{"formula": "amorphous InGaO_x (In/Ga = 2/1)", "case": "O atom (bonded to 2 In and 2 Ga at 1.90 to 2.33 Å), pristine, quenched model 2", "xc": "LAK on r2SCAN geometries", "remark": "such values missed their lab check; a learned potential made the glass", "¹⁷O quadrupole coupling constant (C_Q) [MHz]": 2.08}
{"formula": "anatase TiO2:Ga,Ta (3 Ga and 3 Ta at Ti sites, 8-formula-unit cell)", "case": "P1, one SQS, σij = 0, ideal anatase frame with a ≤ b", "xc": "GGA-PBEsol", "remark": "the same calculation in r2SCAN+rVV10 missed its lab check", "soft-mode frequency (E ∥ a) [cm^-1]": 489, "soft-mode frequency (E ∥ b) [cm^-1]": 225, "soft-mode frequency ωs in the c direction [cm^-1]": 428, "soft-mode share of the a-axis lattice permittivity": 0.16, "Δε_soft/ε_ion along b": 0.11, "Δε_soft/ε_ion along c": 0.10}
{"formula": "low-density amorphous InGaZnO4 (4.75 g/cm³)", "case": "O atom (bonded to 2 In and 2 Zn; 3.58 Å from the defect) at interstitial H (charge -1; as a hydroxyl; nearest metals Ga at 2.5 Å, Zn at 2.7 Å, In at 2.8 Å, In at 3.1 Å and In at 3.1 Å)", "xc": "r²SCAN", "remark": "not checked against measurements; a learned potential made the glass; metals trap two of the electrons, and in HSE06 such forms are almost never as stable as charge +1; includes a lasting rearrangement of the glass; without the cell's charged background, about 0.2 eV higher per unit of positive charge; with the core hole its sign may differ", "initial-state chemical shift of the O 1s binding energy from its mean in the defect-free film [eV]": 0.44, "initial-state ΔBE(O 1s) vs. the same atom without the defect [eV]": -0.34}
{"formula": "aqueous wet-etch step in which water, with help from H3PO4, breaks the Si-O bond of the low-k OSG model Si(CH3)2(OH)-OSi(OH)3", "case": "associative attack at 1 molar etchant, with 3 more water molecules included explicitly", "xc": "LC-ωPBE-D3(BJ)/SMD//B3LYP-D4", "remark": "this method missed its lab check", "Gibbs energy change ΔG for forming the prereaction complex from the separated reactants at 25 °C [kJ/mol]": 15.2, "ΔG(separated reactants → intermediate adduct) at 25 °C [kJ/mol]": 100.7, "product-complex free energy at 25 °C, referenced to the free reactants [kJ/mol]": 26.2}
{"formula": "α-aluminum(III) oxide", "case": "Ir incorporated on the Al sublattice, μ_tot(q = -1) = 1 μB, μ_tot(q = -2) = 2 μB", "xc": "HISS", "remark": "one charge is never the lowest (negative U); the spin is unsure", "mass-weighted structural difference ΔQ = (Σ mi ΔR_i²)^½ between charge states -1 and -2 [amu^½ Å]": 3.00, "maximum ionic displacement between the -1 and -2 charge states [Å]": 0.17}
{"formula": "α-cristobalite SiO2(101) with 4.9 single silanols per nm²", "case": "Cl atom (in Cl4H2NSi2; bonded to Si; Cl-Si 2.03 Å; one of 3 alike) of the adsorbed product of the step O-Si(SiCl3)Cl2* + NH3 → O-Si(SiCl3)Cl(NH2)* + HCl (earlier: Si2Cl6 binds at O-H and loses Cl as HCl; SiCl3 = trichlorosilyl), coverage 0.61 per nm²", "xc": "HSE06 ΔSCF on r2SCAN+rVV10 geometries", "remark": "not checked against measurements; the product may have lower forms", "Cl 2p3/2 core-level shift with respect to Si-bound Cl in gaseous Si2Cl6 [eV]": -0.32}
{"formula": "W4Cl16S4 in the solid state", "case": "P21/c phase, molecular solid, 2 formula units in each primitive cell", "xc": "r2SCAN+rVV10//rev-vdW-DF2", "remark": "the same calculation in rev-vdW-DF2 missed its lab check on differences between like compounds; melting and decomposition are ignored", "log₁₀[p_vap(0 °C)/Pa]": -0.8, "log₁₀[p_vap(25 °C)/Pa]": 0.5, "log₁₀[p_vap(50 °C)/Pa]": 1.6, "log₁₀[p_vap(100 °C)/Pa]": 3.4, "T_sub(P_vap = 1 Torr) [K]": 336}
{"formula": "individual Ir atom on the (100) surface of W", "xc": "transition-state theory on r2SCAN+rVV10", "remark": "this method missed its lab check on barriers; the slab's magnetism may be an artefact", "single-path hopping rate in the second most favourable direction at 25 °C [s⁻¹]": 1.3e-13, "single-path hopping rate in the second most favourable direction at 100 °C [s⁻¹]": 1.5e-08, "single-path hopping rate in the second most favourable direction at 250 °C [s⁻¹]": 0.0087, "single-path hopping rate in the second most favourable direction at 400 °C [s⁻¹]": 14}
{"formula": "β-Si3N4(0001) with 6.0 NH2 and 6.0 NH per nm²", "case": "reaction N-H* + SiH3(NSi2H6) → N-SiH3* + disilazane (first ligand exchange), 1.50 nm² cell", "xc": "transition-state theory on rev-vdW-DF2//r2SCAN+rVV10", "remark": "r2SCAN+rVV10 missed its lab check on barriers; a higher saddle may lie on the way; a lower path may exist", "base-10 logarithm of the per-site rate (s⁻¹, per free site) of barrier crossing from the gas at 1 Torr and 100 °C": -8.0, "base-10 logarithm of the per-site rate (s⁻¹, per free site) of barrier crossing from the gas at 1 Torr and 200 °C": -6.5, "base-10 logarithm of the per-site rate (s⁻¹, per free site) of barrier crossing from the gas at 1 Torr and 300 °C": -5.4, "base-10 logarithm of the per-site rate (s⁻¹, per free site) of barrier crossing from the gas at 1 Torr and 400 °C": -4.7, "log10 of the surface reaction rate constant in s⁻¹, starting from the adsorbed state, at 100 °C": -0.6, "log10 of the surface reaction rate constant in s⁻¹, starting from the adsorbed state, at 200 °C": 1.9}
{"formula": "monoclinic HfO2", "sg": "P21/c", "case": "interstitial Hf, charge 0", "xc": "r²SCAN", "remark": "such values missed their lab check", "initial-state O 1s core-level binding energy shift relative to pristine bulk for an atom 2.1 Å from the defect center (3rd highest value among 3 inequivalent site types at that distance) [eV]": 0.36, "initial-state O 1s core-level binding energy shift relative to the pristine crystal for an atom 2.1 Å from the defect center (2nd highest value among 3 inequivalent site types at that distance) [eV]": 0.46, "initial-state O 1s ΔBE referenced to the defect-free host (1 atom, distance to defect center 2.1 Å, algebraic maximum over 3 nonequivalent sites at that distance) [eV]": 0.56, "initial-state chemical shift of the oxygen 1s binding energy for one atom 2.2 Å from the centre of the defect, referenced to the perfect lattice [eV]": 0.47, "initial-state chemical shift of the oxygen 1s binding energy for one atom 2.3 Å from the centre of the defect, referenced to the perfect lattice [eV]": 0.46, "initial-state chemical shift of the oxygen 1s binding energy for one atom 2.7 Å from the centre of the defect, referenced to the perfect lattice [eV]": 0.21}
{"formula": "the first transition state in the aqueous cleavage of the Si-O bond of Si(OH)2-O in the ring Si(OH)2O(SiH2O)2 (a cluster model of strained SiO2) by OH⁻", "case": "3 further explicit waters, etchant at 1 mol/L, associative path; at this point: Si-O forms and 2 H transfers", "xc": "B3LYP-D4/C-PCM", "length of the Si–O bond to the leaving group [Å]": 1.665, "imaginary-mode frequency νi (magnitude) [cm^-1]": 255, "d(Si–O) of the forming bond [Å]": 2.124, "angle between the forming bond and the leaving-group bond [deg]": 83}
{"formula": "elemental rhodium (Rh)", "sg": "Fm-3m, No. 225", "case": "He–vacancy complex, p(He) = 1 bar, vacancies in thermal equilibrium, compound formation neglected", "xc": "RPBE on rescaled r2SCAN geometries", "remark": "not checked against measurements", "log10 of the helium solubility (atoms per host atom) at 100 °C": -51.9, "log10 of the helium solubility (atoms per host atom) at 400 °C": -31.5, "log10 of the helium solubility (atoms per host atom) at 800 °C": -22.0}